DFT results

According to LDA, SnPbGe₄S₂Te₄ (space group Cm) (remark: doubtful: it includes the strain energy of another functional's geometry) has a formation energy referenced to the P3m1 phases of SnGe₂STe₂ and PbGe₂STe₂ of -0.693 meV/atom.